First-principles data

Task: estimate the transition-state theory on PBE0-D3(BJ) result for the gas-phase reaction As(OiPr)3 + NH3 → As(NH2)(OiPr)2 + iPrOH (remark: not checked against measurements; the barrier from the reactants' complex may be much higher).
Answer: log10 of the rate per molecule in s⁻¹ under 100 Pa of the co-reactant (200 °C) -8.2, log10 of the rate per molecule in s⁻¹ under 100 Pa of the co-reactant (300 °C) -6.4 and log10 of the rate per molecule in s⁻¹ under 100 Pa of the co-reactant (400 °C) -5.1

Q: What does transition-state theory on r2SCAN-D4//PBE0-D3(BJ) give for the gas-phase reaction MoCpMe(CO)3 + H2 → MoHMe(CO)3 + CpH (remark: not checked against measurements; the saddle lies below the separated products; oxidative addition wasn't searched)?
A: The log10 of the rate per molecule in s⁻¹ under 100 Pa of the co-reactant (200 °C) is -20.5, the log10 of the rate per molecule in s⁻¹ under 100 Pa of the co-reactant (300 °C) is -16.1 and the log10 of the rate per molecule in s⁻¹ under 100 Pa of the co-reactant (400 °C) is -13.0.

Q: What does transition-state theory on r2SCAN-D4//PBE0-D3(BJ) give for the gas-phase reaction GaI3 + H2O → GaI2(OH) + HI (remark: not checked against measurements; the saddle lies below the separated products; the barrier from the reactants' complex may be much higher)?
A: The log10 of the rate per molecule in s⁻¹ under 100 Pa of the co-reactant (200 °C) is -2.0, the log10 of the rate per molecule in s⁻¹ under 100 Pa of the co-reactant (300 °C) is -1.1 and the log10 of the rate per molecule in s⁻¹ under 100 Pa of the co-reactant (400 °C) is -0.4.

Task: estimate the transition-state theory on PBE0-D3(BJ) result for the gas-phase reaction SiF4 + H2O → SiF3(OH) + HF (remark: not checked against measurements; the barrier from the reactants' complex may be much higher).
Answer: log10 of the rate per molecule in s⁻¹ under 100 Pa of the co-reactant (200 °C) -6.9, log10 of the rate per molecule in s⁻¹ under 100 Pa of the co-reactant (300 °C) -5.1 and log10 of the rate per molecule in s⁻¹ under 100 Pa of the co-reactant (400 °C) -3.8

Q: What does transition-state theory on r2SCAN-D4//PBE0-D3(BJ) give for the gas-phase reaction Co(MeCp)(chd) + NH3 → Co(NH2)(chd) + MeCpH (chd: 1,3-cyclohexadiene) (remark: not checked against measurements; the saddle lies below the separated products; a ground state's spin is unsure; the products need a change of spin; the barrier from the reactants' complex may be much higher)?
A: The log10 of the rate per molecule in s⁻¹ under 100 Pa of the co-reactant (200 °C) is -16.5, the log10 of the rate per molecule in s⁻¹ under 100 Pa of the co-reactant (300 °C) is -13.0 and the log10 of the rate per molecule in s⁻¹ under 100 Pa of the co-reactant (400 °C) is -10.6.

Task: estimate the transition-state theory on CCSD(T)//PBE0-D3(BJ) result for the gas-phase reaction Ni(acac)2 + HF → NiF(acac) + Hacac (acac: acetylacetonato) (remark: not checked against measurements; the saddle lies below the separated products; a ground state's spin is unsure; the products need a change of spin; the barrier from the reactants' complex may be much higher).
Answer: log10 of the rate per molecule in s⁻¹ under 100 Pa of the co-reactant (200 °C) -3.6, log10 of the rate per molecule in s⁻¹ under 100 Pa of the co-reactant (300 °C) -2.4 and log10 of the rate per molecule in s⁻¹ under 100 Pa of the co-reactant (400 °C) -1.5

Q: What does transition-state theory on ωB97M-V//PBE0-D3(BJ) give for the gas-phase reaction SiH4 + HF → SiH3F + H2 (remark: not checked against measurements; the barrier from the reactants' complex may be much higher)?
A: The log10 of the rate per molecule in s⁻¹ under 100 Pa of the co-reactant (200 °C) is -10.1, the log10 of the rate per molecule in s⁻¹ under 100 Pa of the co-reactant (300 °C) is -7.5 and the log10 of the rate per molecule in s⁻¹ under 100 Pa of the co-reactant (400 °C) is -5.8.

Q: What does transition-state theory on ωB97M-V//PBE0-D3(BJ) give for the gas-phase reaction AlMe3 + H2O → AlMe2(OH) + CH4 (remark: not checked against measurements; the reactants first form a complex; the barrier from the reactants' complex may be much higher)?
A: The log10 of the rate per molecule in s⁻¹ under 100 Pa of the co-reactant (200 °C) is 3.6, the log10 of the rate per molecule in s⁻¹ under 100 Pa of the co-reactant (300 °C) is 3.4 and the log10 of the rate per molecule in s⁻¹ under 100 Pa of the co-reactant (400 °C) is 3.4.